Computed values

formula	functional	remark	result
gas-phase ligand-exchange reaction RhH2Cl + AlH3 → RhH3 + AlH2Cl	PW6B95-D3(BJ) on a saddle from the learned potential OrbMol-v2	not checked against measurements; DFT didn't confirm this saddle	singlet transition-state energy without ZPE relative to the free reactants -189.3 kJ/mol
gas-phase oxidative addition MoCp2 + N2H4 → Mo(NH2)2Cp2	PW6B95-D3(BJ) on a saddle from the learned potential OrbMol-v2	not checked against measurements; DFT didn't confirm this saddle	singlet transition-state energy without ZPE relative to the free reactants 151.9 kJ/mol; transition-state electronic energy relative to the separated reactants, triplet path 179.4 kJ/mol
gas-phase oxidative addition IrCp + CH4 → IrH(CH3)Cp	ωB97M-V on a saddle from the learned potential OrbMol-v2	not checked against measurements; DFT didn't confirm this saddle; strong spin-orbit coupling is left out	transition-state energy without ZPE or thermal corrections vs. the free reactants (singlet route, step 1 of 2) 33.4 kJ/mol; relative electronic energy of the TS of elementary step 1 of 2, triplet path, referenced to infinitely separated reactants -4.7 kJ/mol
abstraction reaction Si(OCH3)4 + F → Si(OCH2)(OCH3)3 + HF in the gas phase	PW6B95-D3(BJ) on a saddle from the learned potential OrbMol-v2	not checked against measurements; DFT didn't confirm this saddle	saddle-point electronic energy relative to the reactant asymptote on the doublet potential energy surface -11.4 kJ/mol